First-principles data

BaAu2AlGa (Pmm2), 1/1 superlattice | r²SCAN | refractive index at 193 nm: 1.113